Computed values

Compound & Space group & System & Functional & Remark & Result \\
\hline
Ba$_{2}$LiO$_{2}$Br & #166 & at the lattice parameters of Sr$_{2}$LiO$_{2}$Br & HISS+SOC & - & computed minimum direct band gap 5.804 eV \\
Ca2AuP & Fm-3m & on the lattice of Ba2AuP & B1WC & - & computed minimum direct band gap 0.567 eV \\
MgLi2SiTe4 & I-42m & +2% uniaxial strain along [100] & DFT-HSE06 & - & computed minimum direct band gap 2.281 eV \\
wurtzite SiGe & - & under biaxial strain of -2.4% in the (0001) plane & M08-HX & - & computed minimum direct band gap 3.869 eV \\
SbOBr & #129 & - & DFT-HSE06 & doubtful: it relaxed to a cell whose proportions differ from the given one's by over 8% & computed minimum direct band gap 3.413 eV \\
CdHg2Zn2Se5 & R3m & +3.6% biaxial strain in the (0001) plane & r²SCAN+D4 & - & computed minimum direct band gap 0.313 eV \\
CsIrS2 & P6_3/mmc, no. 194 & - & DD-r²SCANH & - & computed minimum direct band gap 2.288 eV \\
phenacite-type Ge$_{3}$N$_{4}$ & - & under biaxial strain of -2% in the (10$\bar{1}$0) plane & DFT-HSE06 & - & computed minimum direct band gap 3.873 eV \\
Sc$_{3}$InN$_{4}$ & #65 & under biaxial strain of +3% in the (001) plane & DSH & - & computed minimum direct band gap 1.897 eV \\
Cu$_{2}$ZnSnS$_{3}$Se & #1 & - & GW (G0W0@HSE06) & - & computed minimum direct band gap 1.010 eV \\
KAlS2 & I-42d & - & DFT (LDA) & - & computed minimum direct band gap 3.581 eV \\
Sr$_{2}$HfS$_{4}$ & #55 & - & QSGW & - & computed minimum direct band gap 3.059 eV \\
BaPb$_{3}$Te$_{4}$ & #65 & - & DFT-HSE06 & - & computed minimum direct band gap 1.539 eV \\
Ga$_{2}$AlP$_{2}$As & #44 & - & DFT-HSE06 & - & computed minimum direct band gap 2.509 eV; direction-averaged hole mass m$_{h}$ (harmonic mean) 0.241 m0 \\
AlSbO$_{4}$ & #13 & at the lattice parameters of AlVO$_{4}$ & DFT-r2SCAN & - & computed minimum direct band gap 4.120 eV \\
YGaCO & #166 & -4.5% [1$\bar{1}$00] uniaxial strain, lateral dimensions fixed & DD-r²SCANH & - & computed minimum direct band gap 2.565 eV \\